Calculated properties

## HfZrW$_{2}$Cr$_{2}$ intermetallic (#44)
DFT (PBE) results
remark: doubtful: it includes the strain energy of another functional's geometry
formation energy per atom: -0.07 eV/atom

## Pt3Cd3Zn2 (Pmm2)
PET-OMAD-S (machine-learned potential) results
formation energy per atom: -0.23 eV/atom

## Co5Ni2Cu (P3m1)
DFT (PBEsol) results
formation energy per atom: 0.02 eV/atom

## Co4N (P-43m)
PET-OMat-S (machine-learned potential) results
formation energy per atom: 0.26 eV/atom

## Al$_{3}$As$_{2}$P (#44)
DFT (r2SCAN) results
formation energy per atom: -0.67 eV/atom

## cubic Laves phase CaIr$_{2}$
vdW-DF2 results
formation energy per atom: -0.69 eV/atom

## CaSbSe$_{3}$ (#148)
PET-OMAD-S+D3(BJ) (machine-learned potential) results
formation energy per atom: -0.72 eV/atom

## ZnSiBi2 (P3m1)
DFT (PBE) results
formation energy per atom: 0.27 eV/atom

## C$_{2}$SiTi (#186)
AM05 results
formation energy per atom: -0.06 eV/atom

## CoPt2Ni (Pmmm)
SevenNet-l3i5 (machine-learned potential) results
formation energy per atom: -0.12 eV/atom

## BiSbSe$_{3}$ (#12)
r2SCAN+rVV10 results
remark: doubtful: it includes the strain energy of another functional's geometry
formation energy per atom: -0.32 eV/atom

## tantalum niobium oxide TaNbO$_{5}$ (#11)
DFT (r2SCAN) results
remark: doubtful: it includes the strain energy of another functional's geometry
formation energy per atom: -2.98 eV/atom

## Na3CuI4 (P-43m)
DFT (r2SCAN) results
formation energy per atom: -1.19 eV/atom

## barium zinc boride BaZn$_{2}$B$_{2}$ (#139)
DFT (PBE) results
formation energy per atom: 0.38 eV/atom

## Pt4S4Se3Te (P3m1)
DFT-LDA results
remark: doubtful: it includes the strain energy of another functional's geometry
formation energy per atom: -0.01 eV/atom

## GeSc$_{2}$SeTe$_{3}$ (#44)
DFT (PBEsol) results
formation energy per atom: -0.90 eV/atom